First-principles data

crystal; system; method; remark; result
methyl-terminated amorphous SiO₂ with residual OH (2.8 Si-CH₃ and 1.4 OH per nm²), a model of SiOCH; "reaction O-H* + RuCpEt(CO)2 → O-Ru(C5H5)(CO)2* + C2H6 (RuCpEt(CO)2 = dicarbonyl(cyclopentadienyl)(ethyl)ruthenium) at a full inhibitor layer of (dimethylamino)trimethylsilane (bound by SiMe3(NMe2) + H* → SiC3H9* + C2H7N; 0.7 per nm²), surface cell area 1.45 nm²"; optB88-vdW//r²SCAN+rVV10; "not checked against measurements; a higher saddle may lie on the way; an unconfirmed saddle; one patch of a glass that a learned potential made; the slab may have a lower form"; "apparent barrier (transition state vs. separated reactants) 1.93 eV; activation energy from the adsorbed state 2.77 eV; ΔE_TS, inhibited minus uninhibited surface, each at its best site 1.35 eV"
clean W(110); "reaction Hf(NEtMe)4 → Hf(NEtMe)3* + NEtMe* (Hf(NEtMe)4 = tetrakis(ethylmethylamido)hafnium) at a full inhibitor layer of butylphosphonic acid (bound by BuPO3H2 → PC4H10O3* + ½ H2; 5.4 per nm²), less one molecule per cell,, surface cell area 1.48 nm²"; optB88-vdW//r²SCAN+rVV10; "not checked against measurements; a surface atom is drawn up, over an unknown barrier; from a constrained structure, not a true saddle; its electronic state is in doubt; the inhibitors move aside, over an unknown barrier; the reference layer relaxed to a lower form"; "apparent barrier (transition state vs. separated reactants) 10.69 eV; activation energy from the adsorbed state 11.66 eV; ΔE_TS, inhibited minus uninhibited surface, each at its best site 13.37 eV"
clean Ru(0001); "reaction [C2H3O2]* + Hf(OtBu)4 → OtBu* + [C2H3O2]Hf(OtBu)3* (Hf(OtBu)4 = tetrakis(tert-butoxo)hafnium) at a full inhibitor layer of acetic acid (bound by AcOH → C2H3O2* + ½ H2; 7.6 per nm²), surface cell area 1.57 nm²"; optB88-vdW//r²SCAN+rVV10; "not checked against measurements; a surface atom is drawn up, over an unknown barrier; from a constrained structure, not a true saddle; its electronic state is in doubt"; "apparent barrier (transition state vs. separated reactants) 5.76 eV; activation energy from the adsorbed state 6.77 eV"
amorphous Si₃N₄ with 4.3×10¹⁴ cm⁻² NH₂ and 4.3×10¹⁴ cm⁻² NH; "reaction [C6H5O]* + MoO2Cl2 → Cl* + [C6H5O]MoO2Cl at a full inhibitor layer of phenol (bound by phenol → C6H5O* + H*; 1.7 per nm²), surface cell area 1.16 nm²"; optB88-vdW//r²SCAN+rVV10; "not checked against measurements; its edge-sharing tetrahedra may be unusually reactive; one patch of a glass that a learned potential made; the slab has a lower form"; "apparent barrier (transition state vs. separated reactants) 0.62 eV; activation energy from the adsorbed state 2.01 eV; reaction energy to the adsorbed products, relative to the separated reactants -0.55 eV; reaction energy from the separated reactants to the separated products 0.56 eV"
amorphous Al2O3 with 7.2 OH per nm²; "reaction [C2H3O2]* + Mo(PhEt)2 → [C2H3O2]Mo(PhEt)* + PhEt (Mo(PhEt)2 = bis(ethylbenzene)molybdenum) at a full inhibitor layer of acetic acid (bound by AcOH + OH* → C2H3O2* + H2O; 5.4 per nm²), 1.11 nm² cell"; r²SCAN+rVV10; "not checked against measurements; an unconfirmed saddle; one patch of a glass that a learned potential made; the reference layer relaxed to a lower form; the slab has a lower form"; "apparent barrier (transition state vs. separated reactants) 0.63 eV; activation energy from the adsorbed state 1.42 eV"